Computed values

* Rh$_{3}$P$_{3}$I$_{4}$Cl$_{2}$ in Cm, No. 8: MACE-MPA-0+D3(BJ) (machine-learned potential) formation enthalpy -0.6 eV/atom
* Ti3NbCo4Ni2Al2 in Cm: vdW-DF-cx (remark: doubtful: it includes the strain energy of another functional's geometry) formation enthalpy -0.4 eV/atom
* SrZrO$_{3}$ in P2$_{1}$/m, No. 11: r2SCAN+D3(BJ)-ATM formation enthalpy -3.5 eV/atom [experiment: SrZrO3 (Pnma): formation enthalpy -1767.3 kJ/mol (298 K)]
* ordered BeSe$_{0.5}$Te$_{0.5}$ in I$\bar{4}$2d, No. 122: DFT (PBEsol) formation enthalpy -0.6 eV/atom
* Al$_{2}$Se$_{5}$ in I4/m, No. 87: r2SCAN+D4 (remark: doubtful: it includes the strain energy of another functional's geometry) formation enthalpy -0.7 eV/atom
* Rb2Mg3GeP4 in C222: PET-MAD-S 1.6 (machine-learned potential) formation enthalpy -0.7 eV/atom
* Pt$_{5}$IrSi$_{3}$ in Amm2, No. 38: hybrid DFT (HSE06) (remark: doubtful: it includes the strain energy of another functional's geometry) formation enthalpy -0.8 eV/atom
* ordered In$_{0.8}$Ga$_{0.2}$As$_{0.8}$P$_{0.2}$ in Imm2, No. 44: optB86b-vdW (remark: doubtful: it includes the strain energy of another functional's geometry) formation enthalpy -0.2 eV/atom
* CuAl$_{2}$Se$_{4}$ in P$\bar{4}$2m, No. 111: PET-OMAD-S (machine-learned potential) formation enthalpy -0.6 eV/atom
* Ca$_{2}$CuAuN in P4/mmm, No. 123: hybrid DFT (HSE06) formation enthalpy -0.5 eV/atom
* KAgTe in P4/nmm, No. 129: PET-OMAD-S (machine-learned potential) formation enthalpy -0.6 eV/atom
* BaSr3O4 in Cmmm: DFT (r2SCAN) formation enthalpy -2.9 eV/atom
* AuRhSe$_{2}$ in R$\bar{3}$m, No. 166: hybrid DFT (HSE06) formation enthalpy -0.5 eV/atom
* LaY$_{2}$Cd$_{3}$ in P$\bar{3}$m1, No. 164: PET-MAD-S 1.6 (machine-learned potential) formation enthalpy -0.4 eV/atom
* WCo2 in Immm: AM05 (remark: doubtful: it includes the strain energy of another functional's geometry) formation enthalpy 0.0 eV/atom
* LaZr$_{2}$Zn in P4/mmm, No. 123: hybrid DFT (HSE06) (remark: doubtful: it includes the strain energy of another functional's geometry) formation enthalpy 0.0 eV/atom
* V$_{5}$Ge in Cmmm, No. 65: DFT (PBEsol) formation enthalpy -0.2 eV/atom
* Sc$_{6}$WO$_{12}$ in R$\bar{3}$, No. 148: vdW-DF2 formation enthalpy -3.7 eV/atom [experiment: formation enthalpy -6577.2 kJ/mol]
* Pb$_{2}$CdO$_{2}$Cl$_{2}$ in C2/m, No. 12: DFT (LDA) formation enthalpy -1.4 eV/atom
* CaMgAl in P-62m: DFT (LDA) formation enthalpy -0.2 eV/atom
* CuCdAlS$_{3}$ in Cm, No. 8: DFT (PBEsol) formation enthalpy -0.8 eV/atom
* GaInNAs in Pmn2$_{1}$, No. 31: r2SCAN+rVV10 formation enthalpy -0.3 eV/atom
* NaLaIn2Br6 in R3, no. 146: PET-OMAD-S (machine-learned potential) formation enthalpy -1.3 eV/atom
* ZrNiGeSi in Pmn2$_{1}$, No. 31: DFT (r2SCAN) formation enthalpy -0.5 eV/atom
* Lu$_{3}$H$_{3}$I$_{2}$ClBr$_{3}$ in Cm, No. 8: rVV10 formation enthalpy -1.6 eV/atom
* Li$_{2}$CaOS in P4/mmm, No. 123: MS-PBEl formation enthalpy -1.9 eV/atom
* RhCu2In in P4/mmm: DFT (PBEsol) formation enthalpy -0.2 eV/atom
* ordered Zn$_{2}$BiI$_{0.5}$Br$_{0.5}$ in I$\bar{4}$, No. 82: DFT (PBEsol) formation enthalpy -0.1 eV/atom
* YPtP in P$\bar{6}$m2, No. 187: DFT (r2SCAN) formation enthalpy -1.5 eV/atom
* NiAu$_{3}$In$_{2}$ in P$\bar{3}$m1, No. 164: hybrid DFT (HSE06) formation enthalpy -0.1 eV/atom
* Ru$_{2}$PdSi$_{2}$ in P4/mbm, No. 127: DFT (PBEsol) formation enthalpy -0.5 eV/atom
* KIBr$_{2}$ in R$\bar{3}$m, No. 166: hybrid DFT (HSE06) formation enthalpy -1.0 eV/atom